HISS predicts that Ge2 Si1 Ti3 W3 [P6̄2m] has a bulk modulus of 216 GPa. HSE gives Cd3 In4 Mg4 Zn1 [P4̄3m] a bulk modulus of 41 GPa. vdW-DF3-opt2 predicts that TaCu2Al [Fm-3m] has a bulk modulus of 171 GPa. r²SCAN predicts that Ca2 Ge1 Sn1 Zn2 [P6̄m2] has a bulk modulus of 51 GPa. GGA-PBEsol predicts that Ta6CN5 [P-31m] has a bulk modulus of 360 GPa. GFN1-xTB (tight binding) predicts that B1 Ga3 P4 [Amm2] has a bulk modulus of 83 GPa. GGA-PBEsol predicts that Lu3 Sb2 Te2 Y1 [Cm] has a bulk modulus of 68 GPa. PET-MAD-S 1.6 (machine-learned potential) predicts that Cu2 Hf1 Rh2 Sc1 Si4 [C222] has a bulk modulus of 161 GPa. GGA-PBEsol gives Mg1 Se3 Zn2 [P6₃mc] a bulk modulus of 58 GPa. PET-MAD-S 1.6 (machine-learned potential) predicts that Cd7 Se3 Te4 [R3m] has a bulk modulus of 41 GPa. SG4 predicts that Cu2 In1 Mg3 [P4/mmm] has a bulk modulus of 61 GPa. vdW-DF3-opt1 gives H2 Hf1 Se1 [R3m] a bulk modulus of 115 GPa. MACE-MPA-0 (machine-learned potential) gives Ag2 Sc3 Zn1 [P4/mmm] a bulk modulus of 68 GPa. MACE-MPA-0 (machine-learned potential) predicts that Hf2 O5 S1 Zn2 [P1] has a bulk modulus of 150 GPa. GGA-PBEsol gives PbGe3Si2N8 [R3m] a bulk modulus of 227 GPa. GGA-PBEsol predicts that O4 Si1 Ti1 [F4̄3m] has a bulk modulus of 116 GPa.